{"compound": "Pt2VO6", "space_group": "C2/m", "system": "temperature: 300", "method": "Boltzmann equation in the hybrid HSE06", "mean width of the phonons, as a share of their frequency, in HSE06 at 300 K [%]": 0.8, "share of the lattice thermal conductivity that is tunnelling between modes at 300 K by the Boltzmann equation in HSE06 [%]": 1.21}
{"compound": "BaMgMn2O6", "space_group": "P-31m", "system": "temperature: 300", "method": "Boltzmann equation in the hybrid HSE06", "mean width of the phonons, as a share of their frequency, in HSE06 at 300 K [%]": 1.0, "share of the lattice thermal conductivity that is tunnelling between modes at 300 K by the Boltzmann equation in HSE06 [%]": 3.65}
{"compound": "Mg16Cr3S19", "space_group": "R3", "system": "temperature: 300", "method": "Boltzmann equation in the hybrid HSE06", "mean width of the phonons, as a share of their frequency, in HSE06 at 300 K [%]": 1.8}
{"compound": "Pt2Ga2O7", "space_group": "C2/m", "system": "temperature: 300", "method": "Boltzmann equation in the hybrid HSE06", "mean width of the phonons, as a share of their frequency, in HSE06 at 300 K [%]": 0.9, "share of the lattice thermal conductivity that is tunnelling between modes at 300 K by the Boltzmann equation in HSE06 [%]": 1.19}
{"compound": "NiTe2O5", "space_group": "C2/c", "system": "temperature: 300", "method": "Boltzmann equation in the hybrid HSE06", "mean width of the phonons, as a share of their frequency, in HSE06 at 300 K [%]": 8.9}
{"compound": "Be2Zn7As6", "space_group": "P-1", "system": "temperature: 300", "method": "Boltzmann equation in the hybrid HSE06", "mean width of the phonons, as a share of their frequency, in HSE06 at 300 K [%]": 10.0}